DFT results

GGA-PBEsol run on ZnSrSi in P-6m2, no. 187, with the lattice vectors of LaZnSi finished: density of states within about 0.2 eV of the Fermi level = 0.410 states/eV per atom, mean Fermi velocity = 3.718 10⁵ m/s, shear modulus (Hill average) = 44.88 GPa, Young's modulus (Hill average) = 110.9 GPa, elastic constant C11 = 153.1 GPa, elastic constant C12 = 37.24 GPa
HSE12s run on Sc3AsSeS in Imm2, no. 44 finished: density of states within about 0.2 eV of the Fermi level = 0.367 states/eV per atom